Computed values

Crystal, Space group, Case, Method, Remark, Result
(001)-oriented polar orthorhombic Hf0.5Zr0.5O2 (space group Pca2_1) between short-circuited titanium-terminated TiN(111) electrodes, -, "8 cation planes thick, ordered alloy, at +2% biaxial strain, rock-salt TiN strained to fit the film, abrupt single-domain model, polarization counted from cubic fluorite, planes counted from the interface that the polarization points away from", r²SCAN+rVV10, not checked against measurements, average Bader charge of the cations in cation plane 1 2.16 e; average Bader charge of the cations in cation plane 2 2.66 e; average Bader charge of the cations in cation plane 3 2.67 e; average Bader charge of the cations in cation plane 4 2.67 e; average Bader charge of the cations in cation plane 5 2.67 e; average Bader charge of the cations in cation plane 6 2.66 e
parallel InSe bilayer along the AbbA BccB → AbbA CaaC sliding path, -, "sites labeled bottom to top, uppercase for anions and lowercase for cations", LDA, the same calculation in r2SCAN+rVV10 missed its lab check, shear domain wall width (Frenkel-Kontorova model) 3.26 nm
the gas-phase dissociation SnCl4(OMe2) → SnCl3(OMe2) + Cl, -, -, ωB97M-V//ωB97X-D3(BJ), not checked against measurements, BDE(0 K) 3.48 eV
layered hexagonal (held flat) Al0.75Sc0.25N with Y on 8.33% of the cation sites, -, "clamped to the wurtzite phase's (0001) plane at 0% biaxial strain, one quasi-random Al32Sc12Y4N48 cell", LDA, not checked against measurements, a-axis lattice constant 3.266 Å; lattice constant c 4.484 Å
TiSi, Pnma, "freestanding NW (wire axis ∥ [010], D = 0.85 nm), wire stoichiometry Ti7Si7, 14 atoms in the 1D unit cell", PBEsol on rescaled r²SCAN geometries, -, "g(E_F), electronic density of states per atom at the Fermi level 0.790 states/(eV atom)"
bare amorphous InGaZnO4, -, "C atom (in C5H5Mg; bonded to H and 2 C, and to Zn of the surface) of reacted MgCp2 (split into C5H5Mg (on O and Zn) and C5H5 (on In)), coverage 0.86 per nm²", HSE06 ΔSCF on r²SCAN+rVV10 geometries, "not checked against measurements; one small patch, and a learned potential made the glass; other products may be lower", "C 1s binding energy shift relative to C bonded to H, 2 C and Mg in gas-phase MgCp2 0.00 eV"
clean Si-Co-Si trilayer-terminated CoSi2(111), -, "Si atom (in C8H21N2Si; bonded to H and 2 N, and to Co of the surface) of reacted SiH2(NEt2)2 (split into C8H21N2Si (on Co and Si) and H (on Co)), coverage 0.91 × 10¹⁴ cm⁻²", r²SCAN on r²SCAN+rVV10 geometries, other products may be lower, atoms-in-molecules (AIM) charge on Si in the ground state 2.09 e; q_Bader(Si) with the core hole (hole charge included) 1.36 e; core-hole-induced increase in the adsorbate's Bader electron count (overestimates CT) 1.07
atomic H adsorbed on Ru(0001) precovered with 2.0 CH2CHCHCH2 per nm², -, 1.02 nm² cell, optB88-vdW//rev-vdW-DF2, the same calculation in rev-vdW-DF2 missed its lab check on clean surfaces, formation energy E_f with respect to gaseous H2 -0.52 eV; ΔE_ads relative to the clean surface (positive = weaker adsorption) 0.04 eV
reaction Al(CH3)3(g) + RuO4(g) + 9/2 H2(g) → RuAl(s) + C2H6(g) + CH4(g) + 4 H2O(g), -, -, optB88-vdW//rev-vdW-DF2, "this method missed its lab check, putting depositions too far uphill", "reaction energy without zero-point or thermal corrections -8.50 eV; free energy change of the reaction at 200 °C, 1 bar of each gas -7.33 eV; free energy change of the reaction at 300 °C, 1 bar of each gas -7.27 eV; free energy change of the reaction at 400 °C, 1 bar of each gas -7.19 eV"
rutile (TiO2), -, Ni atom occupying a Ti lattice site (NiTi), r²SCAN with HSE06 band edges, this method missed its lab check on levels, ZPL of the conduction-band-to-defect transition (initial charge state -1) 2.11 eV; relaxation energy for electron capture in charge state -1 0.97 eV; mean phonon energy E_ph for capture of an electron by the -1 charge state 74 meV; lower bound to the Huang-Rhys S factor for electron capture at a centre in charge state -1 13.1; classical electron capture barrier for charge state -1 0.34 eV; emission FWHM at 300 K for electron capture in charge state -1 0.67 eV
ligand-exchange pathway from MoF6 + Al(CH3)3 to Mo(CH3)F5 + Al(CH3)2F in the gas phase, -, -, transition-state theory with Eckart tunneling on ωB97M-V//ωB97X-D3(BJ), not checked against measurements, log₁₀ of the rate coefficient in cm³ molecule⁻¹ s⁻¹ at 100 °C in the high-pressure limit -16.1; log₁₀ of the rate coefficient in cm³ molecule⁻¹ s⁻¹ at 200 °C in the high-pressure limit -15.7; log₁₀ of the rate coefficient in cm³ molecule⁻¹ s⁻¹ at 300 °C in the high-pressure limit -15.4; log₁₀ of the rate coefficient in cm³ molecule⁻¹ s⁻¹ at 400 °C in the high-pressure limit -15.2
a-SiO2 (4.1 OH/nm²), -, "reaction O-H* + Hf(MeCp)2Me(OMe) → O-Hf(MeCp)2(OMe)* + CH4 (Hf(MeCp)2Me(OMe) = methoxo(methyl)bis(methylcyclopentadienyl)hafnium) at a full inhibitor layer of trimethoxy(propyl)silane (bound by Si(nPr)(OMe)3 + H* → SiC5H13O2* + CH4O; 2.8 per nm²), 1.45 nm² supercell", HSE06-D3(BJ)//r²SCAN+rVV10, "not checked against measurements; a structure isn't fully relaxed; from a constrained structure, not a true saddle; one patch of a glass that a learned potential made; the slab has a lower form", "transition-state level, with the zero of energy at the separated reactants 3.75 eV; activation energy from the adsorbed state 4.50 eV; inhibitor-induced shift in transition-state energy (inhibited minus uninhibited surface, each at its best site) 4.55 eV"
"surface-fluorinated wurtzite ZnO(10-10), θ(F) = 11.9 nm⁻²", -, "ligand transfer F* + SiCl4 → Cl* + SiFCl3, which hands Cl to a top Zn atom (originally bonded to 4 F and 1 O), 1.34 nm² surface cell", transition-state theory on RPBE//r²SCAN+rVV10, "r2SCAN+rVV10 missed its lab check on barriers; the surface is metastable, as it has a lower form", log10 of the rate per empty site in s⁻¹ for gas-phase reactant at 1 Torr crossing the barrier at 150 °C -14.7; log10 of the rate per empty site in s⁻¹ for gas-phase reactant at 1 Torr crossing the barrier at 250 °C -11.7; log10 of the rate per empty site in s⁻¹ for gas-phase reactant at 1 Torr crossing the barrier at 350 °C -9.6
w-AlN, -, "interstitial C (C_{i}), charge state -2, free-carrier scattering neglected, directionally averaged", HSE06 (partly with r²SCAN force constants) + T-matrix and Boltzmann transport, "the same calculation in r2SCAN missed its lab check on dopants that give free carriers; the defect's scattering is probably a little low; from a small supercell, whose images affect the defect strongly", "k_L (300 K, defect conc. 1e17 cm⁻³) 339 W/m·K; lattice thermal conductivity at 300 K for a defect concentration of 1 × 10¹⁸ cm⁻³ 331 W/m·K; κ_lat(300 K) at a defect concentration of 1×10¹⁹ cm⁻³ 276 W/m·K; lattice thermal conductivity κ_L (300 K, 1e20 defects/cm³) 139 W/m·K; lattice thermal conductivity at 300 K for a defect concentration of 1 × 10²¹ cm⁻³ 44.4 W/m·K"
amorphous InScO_x with In/Sc = 5/1 (atomic ratio), -, -, HSE06, a learned potential made the glass; not checked against measurements, mean m_n* 0.267 m_e
aqueous cleavage of the Si-O bond of Si(OH)3-OB(OH)3⁻ (a cluster model of borosilicate glass) by F⁻, -, "3 added explicit waters, c(etchant) = 1 mol/L, along the associative path", ωB97M-V/SMD//B3LYP-D4, "this method missed its lab check; in ωB97M-V/SMD it lies below a neighboring minimum, so is no barrier from that side; continuum solvation is poor at so high a charge", Gibbs free energy change from the isolated reactants to the second transition state (hydrogen transfer) at 25 °C 71.5 kJ mol⁻¹
amorphous 4:1:1 indium-gallium-zinc oxide, -, "Ga atom (bonded to 5 O at 1.87 to 2.06 Å), non-defective cell, melt-quench realization 1", LAK on r²SCAN geometries, such values missed their lab check; a learned potential made the glass, nuclear quadrupole coupling constant C_Q of ⁷¹Ga 11.5 MHz
pristine molybdenum (110) substrate, -, "Al atom (in C2H6Al; bonded to 2 C, and to 3 Mo of the surface) of reacted AlMe2Cl (split into C2H6Al (on Mo) and Cl (on Mo)), coverage 0.89 × 10¹⁴ cm⁻²", r²SCAN ΔSCF on r²SCAN+rVV10 geometries, not checked against measurements; other products may be lower, "Al 2p3/2 core-electron binding energy shift (ΔCEBE) relative to Al attached to 2 C and Cl in an isolated (CH3)2AlCl molecule, once the adsorbate-free surface's work function is added -3.65 eV; initial-state part of the Al 2p3/2 shift (relative to Al bonded to 2 C and Cl in gaseous AlMe2Cl, after adding the adsorbate-free surface's work function) -0.29 eV; final-state (screening) part of the Al 2p3/2 shift (relative to Al bonded to 2 C and Cl in gaseous AlMe2Cl, after adding the adsorbate-free surface's work function) -3.36 eV"
GeO2/Ge(001), -, mean line of the regular O atoms inside the amorphous GeO2 in a stack, r²SCAN ΔSCF on HSE06 geometries, one small model of the interface, "O 1s binding energy relative to the Ge valence band maximum, calibrated to one experimental peak 531.52 eV"
gas-phase dissociative ionization e⁻ + GaMe2(SiMe3) → GaMe(SiMe3)⁺ + CH3 + 2 e⁻, -, -, r²SCAN-D4//ωB97X-D3(BJ), not checked against measurements, thermochemical onset at 0 K 8.41 eV
GaAs, F-43m, "Ga vacancy at the Ga core of the 90° Shockley partial, Burgers vector 1/6⟨112⟩, line along ⟨110⟩, glide plane (111), core structure: glide set, with the double-period reconstruction, one defect per 16.0 Å of line", HSE06 on r²SCAN geometries, "not checked against measurements; includes the potential of a charged line, which depends on the cell", "ε(+1/-1) − E_VBM,bulk at the core 0.95 eV"
the gas-phase reaction [AgH]2 → 2 AgH, -, -, CCSD(T)//PBE0-D3(BJ), not checked against measurements, dissociation enthalpy at 298 K 108.4 kJ mol⁻¹
"Si(100)(2×1)-H, one H atop each dimer atom", -, "etch step Br2(g) → Br (on its neighbour Si) + Br (on the site's own Si), with the surface's Si-Si parted (the first reaction of Br2 near the Si-Si back bond of (*Si)2(*SiH)SiH), 1.18 nm² surface cell", RPBE//r²SCAN+rVV10, r2SCAN+rVV10 missed its lab check on barriers; another bond may react more easily, "activation barrier relative to the adsorbed state 0.42 eV; relative energy of the transition state, with the separated reactants as zero 0.50 eV; E_b,rev 2.22 eV; overall barrier (largest rise from any state to a later one) 0.50 eV"
substitutional S on Si sites at the (131) twin boundary of C54-TiSi2, -, "most stable site, one solute atom per 0.73 nm², with a the shortest axis and c the longest", r2SCAN, -, r_min(S–Ti) measured from the solute 2.46 Å; r_min(S–Si) measured from the solute 2.67 Å; QTAIM charge of the S solute -1.25 e; Voronoi volume of the S solute 14.1 Å3